{"compound": "alpha-BeO", "system": "interstitial germanium diffusion, path: the lowest for long-range travel within one plane, charge 0", "method": "r2SCAN", "remark": "a rival form or path lies close; it may have changed its form; not checked against measurements", "hopping barrier for (001) biaxial strain of +2% [eV]": 0.421, "migration energy at +1% strain under uniaxial stress along [100], most favorable orientation [eV]": 0.737}